Calculated properties

r2SCAN meta-GGA gives BaTa3O6 [R3m] a ΔH_f of -2.37 eV/atom.
DFT (PBEsol) predicts that an atomically thin sheet of Cl2 In1 Se2 Y1 (at the lattice parameters of YInTe₂Cl₂) (remark: doubtful) has an E_vac − E_CBM of 4.36 eV.
MACE-MPA-0 (machine-learned potential) gives Ga1 In1 Te2 [I222] an average volume per atom of 31.3 Å³ per atom.
DFT (PBEsol) gives Pt2 Re3 V3 [P-6m2] (at the lattice parameters of Re₃Mn₃Pt₂) a mean NN distance of 2.591 Å and a ⟨d⟩ from the V site to its 12 NNs of 2.648 Å.